formula  method  remark  result
Rh(100)/InS(100), lattice match 3  r²SCAN+rVV10  -  shortest interatomic distance across the interface 2.23 angstrom; potential step due to the interface dipole -0.636 eV
MgS$_{1-x}$Se$_x$ (x = 0.5625)/Hg$_x$Zn$_{1-x}$Se (x = 0.5625), pseudomorphic on InP(001)  HSE06 with spin–orbit coupling  -  conduction-band offset (second layer minus the first layer) -1.73 eV; valence-band offset (first layer minus the second layer) -1.30 eV; calculated energy gap of the first layer 3.73 eV; calculated energy gap of the second layer 0.690 eV
CuAl(10$\bar{1}$)/TiSi$_2$(001) [Fddd]  r²SCAN+rVV10  -  work of separation 2.82 J/m²; shortest interatomic distance across the interface 2.33 angstrom; Φ(film) − Φ(substrate) 0.845 eV
LaRh$_2$(100)/PtSi(011)  r²SCAN+rVV10  -  work of separation 3.41 J/m²; shortest interatomic distance across the interface 2.28 angstrom; Φ(film) − Φ(substrate) -1.76 eV
Cmcm DyCl3(001) on Pnnm RuAs2(010)  r²SCAN+rVV10 with HSE06 band edges  4f levels left out  valence-band offset (film minus the substrate) -2.43 eV; conduction-band offset (film minus the substrate) 1.36 eV
Ge$_x$Zr$_{1-x}$O$_2$ (x = 0.7)/4H-SiC  dielectric-dependent PBE0  a learned potential made the glass  calculated insulator band gap 6.34 eV
Ag(111)/cubic La(111)  r²SCAN+rVV10  -  work of separation 2.20 J/m²; shortest interatomic distance across the interface 3.01 angstrom; Φ(film) − Φ(substrate) 1.14 eV
R3m InSe(0001) on Pm-3m SrZrO3(100)  r²SCAN+rVV10  -  work of separation 0.377 J/m²; shortest interatomic distance across the interface 3.03 angstrom; potential step due to the interface dipole 0.0313 eV
Mo$_3$B$_2$(201)/cubic HfO$_2$(110)  r²SCAN+rVV10 with HSE06 band edges  this method failed a lab check: a barrier's change between two metals on one substrate  electron barrier height 1.71 eV; hole barrier height 3.72 eV
A-type sesquioxide-structured La$_2$O$_3$(0001)–Ga(010) interface  r²SCAN+rVV10  this method failed a lab check: a work of adhesion's change between two substrates  work of separation 0.930 J/m²; W$_{ad}$ (capped at 2γ_metal) 0.928 J/m²; θ$_c$ 107 °
Zr(10$\bar{1}$0)/CoSn(10$\bar{1}$0)  r²SCAN+rVV10  -  work of separation 3.75 J/m²; shortest interatomic distance across the interface 2.54 angstrom; Φ(film) − Φ(substrate) -0.478 eV
Pa-3 MgSe2(110) on P63/mmc MoTe2(0001), fit 2  r²SCAN+rVV10 with HSE06 band edges  -  valence-band offset (film minus the substrate) -0.642 eV; conduction-band offset (film minus the substrate) 0.815 eV
Fm-3m Al(110) on I-42d ZnSiAs2(110)  r²SCAN+rVV10  -  shortest interatomic distance across the interface 2.49 angstrom; potential step due to the interface dipole -0.698 eV
GaP$_{1-x}$Sb$_x$ (x = 0.25)/Al$_x$Ga$_{1-x}$P (x = 0.0625), pseudomorphic on GaP(001)  HSE06 with spin–orbit coupling  -  conduction-band offset (second layer minus the first layer) 0.160 eV; valence-band offset (first layer minus the second layer) 0.812 eV; calculated energy gap of the first layer 1.25 eV; calculated energy gap of the second layer 2.22 eV
KTbS$_2$(0001)/Mg$_2$Sn(111)  r²SCAN+rVV10  -  work of separation 0.455 J/m²; shortest interatomic distance across the interface 2.43 angstrom; potential step due to the interface dipole -2.58 eV
Sc$_2$C(0001)/ZnCl$_2$(110), lattice match 3  r²SCAN+rVV10 with HSE06 band edges  this method failed a lab check: a barrier's change between two metals on one substrate  electron barrier height 0.291 eV; hole barrier height 5.28 eV